Simulation summary

PbO, Al substituting for Pb in a sheet, 25% Al by HSE06@PBE (remark: doubtful) -> electron affinity 1.92 eV
ordered In0.5Ga0.25Al0.25N in R3m, No. 160, (11-20)-oriented surface, 8.3 Å thick film by PET-MAD-S 1.6 (machine-learned potential) -> surface energy 1.45 J/m²
NbTaO5 in Pmc2_1, No. 26, N-for-O substitution (N_O) (next to 1 Nb and 2 Ta), sublattice concentration 1/20 by LDA (remark: doubtful: it includes the strain energy of another functional's geometry) -> substitution energy 4.23 eV
MgGeN2 (magnesium germanium nitride) in P3m1, No. 156, Ga-for-Ge substitution (Ga_Ge), biaxially strained by -0.5% in the ordered crystal's own (0001) plane, 1 out of 9 by LDA (remark: doubtful: the moment doesn't fit the electron count, so bands are partly filled on this k-mesh) -> net spin moment of the cell 0.779 μB, largest spin moment on one atom 0.279 μB
La2Sb in I4/mmm, No. 139, (100)-oriented surface, 4.6 Å thick film by PBE -> work function 1.74 eV
BiSnSbTe4, neutral Bi antisite on the Sb site (Bi_Sb) in a sheet, 28-atom cell, μi = μi(pure element) by PBE -> formation energy -0.28 eV
CSi3 in P3m1, No. 156, (11-20)-oriented surface, 6.7 Å thick film by PBEsol -> theoretical band gap 0.15 eV
PtIrGeSi in Pm, No. 6 by PBE -> formation energy -0.57 eV per atom